Simulation summary

Crystal & Symmetry & Case & Functional & Remark & Specific surface energy [J m-2] \\
\hline
hexagonal lanthanum(III) oxide & - & (0001) surface, 6.2 Å film & revPBE & doubtful: it includes the strain energy of another functional's geometry & 0.5 \\
dititanium trioxide (Ti$_{2}$O$_{3}$) & R$\bar{3}$c, #167 & (0001) surface, 9.2 Å film & PET-OMat-S (machine-learned potential) & - & 1.2 \\
Mg3P2 & P-3m1 & (11-20) surface, 6.2 Å film & vdW-DF-cx & doubtful: it includes the strain energy of another functional's geometry & 1.1 \\
AlInO$_{3}$ & R3c, #161 & (11$\bar{2}$0) surface, 5.2 Å film & SevenNet-0 (machine-learned potential) & - & 1.0 \\
Fe$_{2}$SbAsS$_{2}$ & P$\bar{1}$, #2 & (010) surface, 10.8 Å film & MACE-MPA-0 (machine-learned potential) & - & 0.9 \\
HfTiN2 & P4/mmm & (110) surface, 6.5 Å film & PET-OMat-S (machine-learned potential) & - & 1.1 \\
ordered Hf$_{0.5}$Ti$_{0.5}$Si & P2$_{1}$/m, #11 & (010) surface, 7.4 Å film & r2SCAN & doubtful: it includes the strain energy of another functional's geometry & 1.9 \\
nickel monosilicide (NiSi) & Pmmn, #59 & (100) surface, 8.9 Å film & SevenNet-0 (machine-learned potential) & doubtful & 1.2 \\
alpha-strontium disilicide & - & (001) surface, 9.7 Å film & SevenNet-0 (machine-learned potential) & - & 0.5 \\
PdNi & R$\bar{3}$m, #166 & (11$\bar{2}$0) surface, 3.9 Å film & PET-OMat-S (machine-learned potential) & - & 1.7 \\
marcasite-type osmium diphosphide & - & (010) surface, 17.7 Å film & AM05 & doubtful: it includes the strain energy of another functional's geometry & 2.2 \\
rock-salt TiN & Fm-3m & (110) surface, 7.4 Å film & MACE-MPA-0 (machine-learned potential) & - & 2.6 \\
tantalum(V) oxide (Ta$_{2}$O$_{5}$) & Cmmm, #65 & (010) surface, 19.7 Å film & PBEsol & doubtful: it includes the strain energy of another functional's geometry & 0.8 \\
marcasite-type chromium diantimonide & - & (010) surface, 13.5 Å film & PBEsol & - & 1.1 \\
TaGeSi & P3212 & (0001) surface, 6.6 Å film & PBEsol & - & 2.3 \\
Ta$_{2}$ZrSi$_{6}$ & C222, #21 & (001) surface, 20.1 Å film & MACE-MPA-0 (machine-learned potential) & - & 2.0 \\